Simulation summary

## PbFCl-type LaOCl, (101) facet, thickness t = 14.2 Å
BLYP results
computed band gap: 3.99 eV

## TiP-type HfAs, (11-20) facet, thickness t = 3.8 Å
PBEsol results
surface energy: 1.22 J/m2

## trigonal Te, (0001) facet, thickness t = 6.0 Å
PBE results
surface energy: 0.18 J/m2

## Ga4SeS3 (#156), germanium incorporated on the gallium sublattice (Ge_Ga) (site 2 of 4), substituted fraction x = 1/16
r2SCAN results
remark: doubtful: the moment doesn't fit the electron count, so bands are partly filled on this k-mesh
net spin moment of the cell: 0.556 μB
largest spin moment on one atom: 0.083 μB

## ferroelectric LiNbO3 (R3c), (11-20) surface, 7.8 Å film
HSE06@PBE results
computed band gap: 4.92 eV
expt.: bulk LiNbO3 (R3c): band gap = 4.19 eV (ultraviolet reflectivity)

## Ga5AlP3As3 (#6), neutral phosphorus vacancy (V_P) (site 1 of 3), supercell of 24 atoms
PBE results
remark: doubtful: the moment doesn't fit the electron count, so bands are partly filled on this k-mesh
net spin moment of the cell: 0.755 μB
largest spin moment on one atom: 0.092 μB

## MgZn2O3 (P3m1), neutral O vacancy (site 6 of 6), 48-atom cell, from the pure elements
MACE-MPA-0 (machine-learned potential) results
formation energy: 4.93 eV

## Al2PAs (#160), neutral arsenic vacancy (V_As), +1.2% biaxial strain in the (0001) plane (cubic {111}), 28-atom supercell, referenced to the pure elements
MACE-MPA-0 (machine-learned potential) results
formation energy: 3.33 eV

## SiGeO4 (I41md), (110) surface, 4.3 Å film
r2SCAN results
surface energy: 1.18 J/m2

## ThCr2Si2-type BaPd2As2, (100) facet, thickness t = 4.5 Å
PBE results
mean distance to the nearest neighbour: 2.632 Å
distance between the film's outermost nuclei: 2.428 Å
shortest distance between two atoms: 2.515 Å

## Ti4Si3Ge (#69), neutral silicon vacancy (V_Si) (next to 2 Ge, 2 Si and 8 Ti), 32-atom supercell, elemental reference states
r2SCAN results
formation energy: 1.87 eV

## Ba3ZrTi2O9 (#35), neutral barium vacancy (V_Ba) (site 2 of 2), supercell of 30 atoms
RPBE results
remark: doubtful: the moment doesn't fit the electron count, so bands are partly filled on this k-mesh
net spin moment of the cell: 0.644 μB
largest spin moment on one atom: 0.074 μB

## Ga2PSb, (11-20) thin film, ~8 Å thick ({110} of the parent cubic lattice), outermost Sb replaced by As
LDA results
ionization energy: 5.20 eV

## wurtzite AlAs (#186), neutral arsenic-on-aluminum antisite (As_Al), Al-rich environment, 36 atoms per supercell
PET-OMat-S (machine-learned potential) results
formation energy: 3.07 eV

## TiSnS2Se2 (#12), ultrathin sheet, 2 ML
LDA results
density of states within about 0.2 eV of the Fermi level: 0.247 states/eV per atom

## LiBiCl2Br2 (#65)
PBE+D3(BJ) results
formation energy: -1.29 eV/atom